At the DFT (PBE) level, Nd2TeS2 in #164 shows a density of 5.45 g/cm³ and an energy relative to competing phases of -15 meV/atom. At the r2SCAN meta-GGA level, ZnFe2Ti in #225 shows a density of 6.98 g/cm³, an energy relative to competing phases of 162 meV/atom, a cohesive energy E_c of 3.90 eV/atom and a density of states at the Fermi level of 0.72 per eV per atom. At the r2SCAN meta-GGA level, KCu3O10As2 in #12 shows a density of 4.25 g/cm³, an energy relative to competing phases of 102 meV/atom and a cohesive energy E_c of 3.93 eV/atom. According to r2SCAN meta-GGA, GaRh6VH2 in #225 has a density of 10.80 g/cm³, a cohesive energy E_c of 4.78 eV/atom and a density of states at the Fermi level of 0.42 per eV per atom.